Computed values

4-formula-unit SrTiO<sub>3</sub> perovskite supercell with 1 La substituted for Sr and 1 Al for Ti, lowest arrangement found, (001) film at +2% biaxial strain, space group P1, pseudocubic axes a ≤ b
functional: PBEsol on r2SCAN+rVV10 geometries
remark: this method missed its lab check; for one orientation of the dopants
ion-clamped dielectric constant in the a direction: 5.64
high-frequency dielectric constant along b: 5.64
optical-frequency dielectric constant for E ∥ c: 5.72

perovskite CaTiO3 with 1 Y for Ti and 1 Nb for Ti in 8 formula units, lowest arrangement found, stress-free, space group P1, pseudocubic axes a ≤ b ≤ c
functional: DFT-LDA
remark: the same calculation in PBEsol on the r2SCAN+rVV10 structure missed its lab check
ion-clamped dielectric constant in the a direction: 5.74
high-frequency dielectric constant along b: 5.74
optical-frequency dielectric constant for E ∥ c: 5.57

anatase TiO2 with 1 Ca for Ti and 2 F for O in 16 formula units, lowest arrangement found, stress-free, space group P-4m2, the ideal anatase cell's axes a ≤ b
functional: PBEsol on r2SCAN+rVV10 geometries
remark: this method missed its lab check
ion-clamped dielectric constant in the a direction: 6.19
high-frequency dielectric constant along b: 6.19
optical-frequency dielectric constant for E ∥ c: 5.84

(Al, Ta) co-doped rutile TiO<sub>2</sub> with 1 Al and 1 Ta on Ti sites in 8 formula units, lowest arrangement found, (110) film at 0% biaxial strain, space group Cm, the ideal rutile cell's axes a ≤ b
functional: PBEsol on r2SCAN+rVV10 geometries
remark: this method missed its lab check; for one orientation of the dopants
ion-clamped dielectric constant in the a direction: 6.50
high-frequency dielectric constant along b: 6.50
optical-frequency dielectric constant for E ∥ c: 7.51

Be-substituted rocksalt MgO (2 Be_Mg per 16-f.u. cell), one quasi-random cell, (111) film at -2% biaxial strain, space group P1, pseudocubic axes a ≤ b ≤ c
functional: DFT-LDA
remark: the same calculation in PBEsol on the r2SCAN+rVV10 structure missed its lab check
ion-clamped dielectric constant in the a direction: 3.14
high-frequency dielectric constant along b: 3.12
optical-frequency dielectric constant for E ∥ c: 3.13

rutile TiO<sub>2</sub>, (100) film at +3% biaxial strain, space group Pnn2, the ideal rutile cell's axes
functional: DFT-LDA
remark: the same calculation in PBEsol on the r2SCAN+rVV10 structure missed its lab check
ion-clamped dielectric constant in the a direction: 7.21
high-frequency dielectric constant along b: 7.72
optical-frequency dielectric constant for E ∥ c: 8.48

perovskite polymorph of PbSnO<sub>3</sub>, stress-free, space group R3c, pseudocubic axes a ≤ b ≤ c
functional: PBEsol on r2SCAN+rVV10 geometries
remark: this method missed its lab check
ion-clamped dielectric constant in the a direction: 6.15
high-frequency dielectric constant along b: 6.15
optical-frequency dielectric constant for E ∥ c: 6.15

rock-salt MgO, (111) film clamped to the lattice of NbN, space group R-3m, pseudocubic axes a ≤ b ≤ c
functional: DFT-LDA
remark: the same calculation in PBEsol on the r2SCAN+rVV10 structure missed its lab check
ion-clamped dielectric constant in the a direction: 3.21
high-frequency dielectric constant along b: 3.21
optical-frequency dielectric constant for E ∥ c: 3.21

TiO<sub>2</sub> in the rutile structure with Ga on 1 of the Ti sites and H on 1 of the interstitial sites in 8 formula units, lowest arrangement found, stress-free, space group P1, the ideal rutile cell's axes a ≤ b
functional: PBEsol on r2SCAN+rVV10 geometries
remark: this method missed its lab check
ion-clamped dielectric constant in the a direction: 6.55
high-frequency dielectric constant along b: 6.61
optical-frequency dielectric constant for E ∥ c: 7.64

perovskite polymorph of BaTiO<sub>3</sub>, (001) film clamped to the lattice of SrMoO3, space group Cm, pseudocubic axes a ≤ b
functional: DFT-LDA
remark: the same calculation in PBEsol on the r2SCAN+rVV10 structure missed its lab check
ion-clamped dielectric constant in the a direction: 6.50
high-frequency dielectric constant along b: 6.50
optical-frequency dielectric constant for E ∥ c: 6.00

perovskite polymorph of CaTiO<sub>3</sub>, (001) film at -1% biaxial strain, space group P21/m, pseudocubic axes a ≤ b
functional: DFT-LDA
remark: the same calculation in PBEsol on the r2SCAN+rVV10 structure missed its lab check
ion-clamped dielectric constant in the a direction: 6.30
high-frequency dielectric constant along b: 6.30
optical-frequency dielectric constant for E ∥ c: 6.27

oxygen-deficient Y-doped rutile TiO<sub>2</sub> (2 Ti-site Y and 1 O vacancy in 8 f.u.), lowest arrangement found, stress-free, space group Imm2, the ideal rutile cell's axes a ≤ b
functional: PBEsol on r2SCAN+rVV10 geometries
remark: this method missed its lab check
ion-clamped dielectric constant in the a direction: 5.34
high-frequency dielectric constant along b: 5.34
optical-frequency dielectric constant for E ∥ c: 5.90

perovskite SrTiO<sub>3</sub>/SrZrO<sub>3</sub> (110) superlattice, 1 and 1 cation planes in turn, stress-free, space group P21, pseudocubic axes a ≤ b
functional: DFT-LDA
remark: the same calculation in PBEsol on the r2SCAN+rVV10 structure missed its lab check
ion-clamped dielectric constant in the a direction: 5.20
high-frequency dielectric constant along b: 5.23
optical-frequency dielectric constant for E ∥ c: 4.90

anatase TiO2 with 1 Te for Ti in 16 formula units, stress-free, space group P-4m2, the ideal anatase cell's axes a ≤ b
functional: DFT-LDA
remark: the same calculation in PBEsol on the r2SCAN+rVV10 structure missed its lab check; functionals give different space groups; the gap is narrow, which makes responses unsure
ion-clamped dielectric constant in the a direction: 7.52
high-frequency dielectric constant along b: 7.52
optical-frequency dielectric constant for E ∥ c: 6.71

rutile TiO2 with 2 Al for Ti and 1 O vacancy in 8 formula units, lowest arrangement found, (110) film at -1% biaxial strain, space group Cm, the ideal rutile cell's axes a ≤ b
functional: DFT-LDA
remark: the same calculation in PBEsol on the r2SCAN+rVV10 structure missed its lab check
ion-clamped dielectric constant in the a direction: 5.56
high-frequency dielectric constant along b: 5.56
optical-frequency dielectric constant for E ∥ c: 6.46

perovskite BaTiO<sub>3</sub> supercell of 8 formula units with 1 Ti replaced by Mg and another 2 by Ta, lowest arrangement found, stress-free, space group Cm, pseudocubic axes a ≤ b ≤ c
functional: PBEsol on r2SCAN+rVV10 geometries
remark: this method missed its lab check
ion-clamped dielectric constant in the a direction: 5.49
high-frequency dielectric constant along b: 5.48
optical-frequency dielectric constant for E ∥ c: 5.48

Be/Sb co-substituted anatase TiO<sub>2</sub> with 1 Be and 2 Sb on the Ti sublattice per 8 f.u., lowest arrangement found, stress-free, space group P1, the ideal anatase cell's axes a ≤ b
functional: DFT-LDA
remark: the same calculation in PBEsol on the r2SCAN+rVV10 structure missed its lab check
ion-clamped dielectric constant in the a direction: 5.31
high-frequency dielectric constant along b: 5.39
optical-frequency dielectric constant for E ∥ c: 5.18

oxygen-deficient Ga-doped rutile TiO<sub>2</sub> (2 Ti-site Ga and 1 O vacancy in 16 f.u.), lowest arrangement found, stress-free, space group Cm, the ideal rutile cell's axes a ≤ b
functional: PBEsol on r2SCAN+rVV10 geometries
remark: this method missed its lab check
ion-clamped dielectric constant in the a direction: 6.46
high-frequency dielectric constant along b: 6.46
optical-frequency dielectric constant for E ∥ c: 7.83

8-formula-unit perovskite SrTiO<sub>3</sub> cell containing 2 Sc in place of Ti and 1 vacant O site, lowest arrangement found, stress-free, space group P1, pseudocubic axes a ≤ b ≤ c
functional: PBEsol on r2SCAN+rVV10 geometries
remark: this method missed its lab check
ion-clamped dielectric constant in the a direction: 5.42
high-frequency dielectric constant along b: 5.48
optical-frequency dielectric constant for E ∥ c: 5.20

Ge-substituted rutile TiO<sub>2</sub> (1 Ge_Ti per 8-f.u. cell), (001) film at +2% biaxial strain, space group P-1, the ideal rutile cell's axes a ≤ b
functional: PBEsol on r2SCAN+rVV10 geometries
remark: this method missed its lab check
ion-clamped dielectric constant in the a direction: 6.54
high-frequency dielectric constant along b: 6.56
optical-frequency dielectric constant for E ∥ c: 8.15

rutile TiO2 with 2 Ga for Ti and 1 O vacancy in 8 formula units, lowest arrangement found, (001) film at -2% biaxial strain, space group P1, the ideal rutile cell's axes a ≤ b
functional: DFT (PBEsol)
remark: the same calculation in PBEsol on the r2SCAN+rVV10 structure missed its lab check
ion-clamped dielectric constant in the a direction: 6.14
high-frequency dielectric constant along b: 6.21
optical-frequency dielectric constant for E ∥ c: 6.99

rutile TiO<sub>2</sub>, (110) film strained 25% of the way to the lattice of MoO2, space group Imma, the ideal rutile cell's axes a ≤ b
functional: PBEsol on r2SCAN+rVV10 geometries
remark: this method missed its lab check
ion-clamped dielectric constant in the a direction: 7.12
high-frequency dielectric constant along b: 7.12
optical-frequency dielectric constant for E ∥ c: 8.74

Ruddlesden-Popper Sr3Ti2O7, (001) film at +0.5% biaxial strain, space group I4/mmm, the ideal Ruddlesden-Popper cell's axes a ≤ b
functional: r2SCAN+rVV10
remark: not checked against measurements; from finite fields, so perhaps 2-3% low
ion-clamped dielectric constant in the a direction: 4.95
high-frequency dielectric constant along b: 4.95
optical-frequency dielectric constant for E ∥ c: 4.80

perovskite polymorph of SrSnO<sub>3</sub>, (111) film at 0% biaxial strain, space group Pnma, pseudocubic axes a ≤ b ≤ c
functional: DFT (PBEsol)
remark: the same calculation in PBEsol on the r2SCAN+rVV10 structure missed its lab check
ion-clamped dielectric constant in the a direction: 4.48
high-frequency dielectric constant along b: 4.50
optical-frequency dielectric constant for E ∥ c: 4.50

Pb-doped Sr<sub>3</sub>Ti<sub>2</sub>O<sub>7</sub> (Ruddlesden-Popper phase, 1 Sr replaced per 2 formula units), stress-free, space group P1, the ideal Ruddlesden-Popper cell's axes a ≤ b
functional: DFT-LDA
remark: the same calculation in PBEsol on the r2SCAN+rVV10 structure missed its lab check
ion-clamped dielectric constant in the a direction: 6.07
high-frequency dielectric constant along b: 6.03
optical-frequency dielectric constant for E ∥ c: 5.74

Ruddlesden-Popper-type Sr<sub>2</sub>TiO<sub>4</sub>, (001) film at +3% biaxial strain, space group Aea2, the ideal Ruddlesden-Popper cell's axes a ≤ b
functional: DFT (PBEsol)
remark: the same calculation in PBEsol on the r2SCAN+rVV10 structure missed its lab check; functionals give different space groups
ion-clamped dielectric constant in the a direction: 4.85
high-frequency dielectric constant along b: 4.85
optical-frequency dielectric constant for E ∥ c: 4.77

anatase TiO2 with 3 Ga for Ti and 3 Ta for Ti in 8 formula units, one quasi-random cell, stress-free, space group P1, the ideal anatase cell's axes a ≤ b
functional: DFT-LDA
remark: the same calculation in PBEsol on the r2SCAN+rVV10 structure missed its lab check
ion-clamped dielectric constant in the a direction: 5.00
high-frequency dielectric constant along b: 5.38
optical-frequency dielectric constant for E ∥ c: 4.75

TiO<sub>2</sub> in its anatase form, (001) film clamped to the lattice of CaRuO3, space group I41/amd, the ideal anatase cell's axes a ≤ b
functional: PBEsol on r2SCAN+rVV10 geometries
remark: this method missed its lab check
ion-clamped dielectric constant in the a direction: 6.89
high-frequency dielectric constant along b: 6.89
optical-frequency dielectric constant for E ∥ c: 6.37

perovskite-type SrTiO<sub>3</sub> in which silicon replaces 1 of the titanium atoms in 4 formula units, stress-free, space group P4/m, pseudocubic axes a ≤ b ≤ c
functional: DFT (PBEsol)
remark: the same calculation in PBEsol on the r2SCAN+rVV10 structure missed its lab check
ion-clamped dielectric constant in the a direction: 5.77
high-frequency dielectric constant along b: 5.77
optical-frequency dielectric constant for E ∥ c: 5.72

perovskite-type SrTiO<sub>3</sub> in which calcium replaces 4 of the strontium atoms in 8 formula units, one quasi-random cell, (001) film clamped to the lattice of SrMoO3, space group Pm, pseudocubic axes a ≤ b
functional: DFT (PBEsol)
remark: the same calculation in PBEsol on the r2SCAN+rVV10 structure missed its lab check; for one orientation of the dopants
ion-clamped dielectric constant in the a direction: 5.28
high-frequency dielectric constant along b: 5.50
optical-frequency dielectric constant for E ∥ c: 5.83

TiO<sub>2</sub>:Ta (anatase, 4 Ta in place of Ti plus 1 vacant Ti site per 16 f.u.), lowest arrangement found, stress-free, space group P-4m2, the ideal anatase cell's axes a ≤ b
functional: PBEsol on r2SCAN+rVV10 geometries
remark: this method missed its lab check
ion-clamped dielectric constant in the a direction: 6.32
high-frequency dielectric constant along b: 6.32
optical-frequency dielectric constant for E ∥ c: 5.78

perovskite polymorph of BaTiO<sub>3</sub>, (001) film at +3% biaxial strain, space group Amm2, pseudocubic axes a ≤ b
functional: DFT (PBEsol)
remark: the same calculation in PBEsol on the r2SCAN+rVV10 structure missed its lab check
ion-clamped dielectric constant in the a direction: 5.39
high-frequency dielectric constant along b: 5.39
optical-frequency dielectric constant for E ∥ c: 6.02